Simulation summary

Q: What does r2SCAN give for Cu₂S₂SiTe₂Zn (C2)?
A: The lattice thermal conductivity κa at 300 K from r2SCAN BTE calculations is 5.58 W/m-K, the κL along b at 300 K (r2SCAN, phonon BTE) is 5.75 W/m-K, the c-axis lattice thermal conductivity at 300 K from the Boltzmann transport equation with r2SCAN is 5.88 W/m-K, the phonon MFP at 50% of cumulative κL at 300 K from the Boltzmann transport equation with r2SCAN is 113.5 nm, the isotopically pure average lattice thermal conductivity at 300 K (r2SCAN, BTE) is 5.84 W/m-K and the Γ_4ph/Γ_total of heat-carrying phonons at 300 K (r2SCAN, BTE) is 12.1 %.

Task: estimate the r2SCAN result for Ba₃O₁₄P₂TeZn₃ (P321).
Answer: lattice thermal conductivity κa at 300 K from r2SCAN BTE calculations 1.25 W/m-K, κL along b at 300 K (r2SCAN, phonon BTE) 1.25 W/m-K, c-axis lattice thermal conductivity at 300 K from the Boltzmann transport equation with r2SCAN 2.14 W/m-K, phonon MFP at 50% of cumulative κL at 300 K from the Boltzmann transport equation with r2SCAN 26.1 nm, isotopically pure average lattice thermal conductivity at 300 K (r2SCAN, BTE) 1.56 W/m-K and Γ_4ph/Γ_total of heat-carrying phonons at 300 K (r2SCAN, BTE) 15.7 %

Task: estimate the r2SCAN+rVV10 result for Na₂PtSe₂ (sodium platinum selenide) (Cmc2₁).
Answer: lattice thermal conductivity κa at 300 K from r2SCAN BTE calculations 4.84 W/m-K, κL along b at 300 K (r2SCAN, phonon BTE) 0.96 W/m-K, c-axis lattice thermal conductivity at 300 K from the Boltzmann transport equation with r2SCAN 0.82 W/m-K, phonon MFP at 50% of cumulative κL at 300 K from the Boltzmann transport equation with r2SCAN 12.3 nm, isotopically pure average lattice thermal conductivity at 300 K (r2SCAN, BTE) 2.22 W/m-K and Γ_4ph/Γ_total of heat-carrying phonons at 300 K (r2SCAN, BTE) 13.1 %

Q: What does r2SCAN give for CdBeO2 (I-42d)?
A: The lattice thermal conductivity κa at 300 K from r2SCAN BTE calculations is 9.13 W/m-K, the κL along b at 300 K (r2SCAN, phonon BTE) is 9.13 W/m-K, the c-axis lattice thermal conductivity at 300 K from the Boltzmann transport equation with r2SCAN is 8.26 W/m-K, the phonon MFP at 50% of cumulative κL at 300 K from the Boltzmann transport equation with r2SCAN is 67.3 nm, the isotopically pure average lattice thermal conductivity at 300 K (r2SCAN, BTE) is 9.05 W/m-K and the Γ_4ph/Γ_total of heat-carrying phonons at 300 K (r2SCAN, BTE) is 7.0 %.

Task: estimate the r2SCAN result for CuGaSeS (I212121).
Answer: lattice thermal conductivity κa at 300 K from r2SCAN BTE calculations 6.92 W/m-K, κL along b at 300 K (r2SCAN, phonon BTE) 7.27 W/m-K, c-axis lattice thermal conductivity at 300 K from the Boltzmann transport equation with r2SCAN 7.16 W/m-K, phonon MFP at 50% of cumulative κL at 300 K from the Boltzmann transport equation with r2SCAN 175.0 nm, isotopically pure average lattice thermal conductivity at 300 K (r2SCAN, BTE) 7.17 W/m-K and Γ_4ph/Γ_total of heat-carrying phonons at 300 K (r2SCAN, BTE) 12.7 %

Q: What does r2SCAN give for ZnGaAsS (R3m)?
A: The lattice thermal conductivity κa at 300 K from r2SCAN BTE calculations is 20.39 W/m-K, the κL along b at 300 K (r2SCAN, phonon BTE) is 20.39 W/m-K, the c-axis lattice thermal conductivity at 300 K from the Boltzmann transport equation with r2SCAN is 19.96 W/m-K, the phonon MFP at 50% of cumulative κL at 300 K from the Boltzmann transport equation with r2SCAN is 197.6 nm, the isotopically pure average lattice thermal conductivity at 300 K (r2SCAN, BTE) is 20.82 W/m-K and the Γ_4ph/Γ_total of heat-carrying phonons at 300 K (r2SCAN, BTE) is 9.8 %.

Task: estimate the r2SCAN result for hexalithium uranate (R3̄m).
Answer: lattice thermal conductivity κa at 300 K from r2SCAN BTE calculations 10.86 W/m-K, κL along b at 300 K (r2SCAN, phonon BTE) 10.86 W/m-K, c-axis lattice thermal conductivity at 300 K from the Boltzmann transport equation with r2SCAN 10.88 W/m-K, phonon MFP at 50% of cumulative κL at 300 K from the Boltzmann transport equation with r2SCAN 53.3 nm, isotopically pure average lattice thermal conductivity at 300 K (r2SCAN, BTE) 10.94 W/m-K and Γ_4ph/Γ_total of heat-carrying phonons at 300 K (r2SCAN, BTE) 6.1 %

Q: What does r2SCAN+rVV10 give for As₂Ga₄SeSn (I4̄2m)?
A: The lattice thermal conductivity κa at 300 K from r2SCAN BTE calculations is 13.29 W/m-K, the κL along b at 300 K (r2SCAN, phonon BTE) is 13.29 W/m-K, the c-axis lattice thermal conductivity at 300 K from the Boltzmann transport equation with r2SCAN is 9.73 W/m-K, the phonon MFP at 50% of cumulative κL at 300 K from the Boltzmann transport equation with r2SCAN is 105.5 nm, the isotopically pure average lattice thermal conductivity at 300 K (r2SCAN, BTE) is 12.36 W/m-K and the r2SCAN+rVV10 four-phonon scattering fraction for heat-carrying modes at 300 K is 9.5 %.